We ran transition-state theory on rev-vdW-DF2//r2SCAN+rVV10 (no better than guessing on published processes) on the initial uptake of HfCl4 after the inhibitor 2,2,6,6-tetramethyl-3,5-heptanedione (enol) (100 Pa; a layer with a one-molecule gap in each cell wherever it stays) on bare W(110) as against amorphous SiO₂ with 4.1 × 10¹⁴ OH/cm² (precursor supplied at 10 Pa) (remark: this method missed its lab check on sticking probabilities; first steps on ideal surfaces, not a film's selectivity; one patch of a glass that a learned potential made; the slab has a lower form; this approach missed its lab check on selectivity; uptake on SiO2 may be too low; uptake on W(110) may be too high) and found that its log10 of the uptake selectivity for W(110) over SiO₂ (ratio of rates) at 150 °C is 0.1, its log10 of the uptake selectivity for W(110) over SiO₂ (ratio of rates) at 250 °C is 0.4 and its log10 of the uptake selectivity for W(110) over SiO₂ (ratio of rates) at 350 °C is 1.0.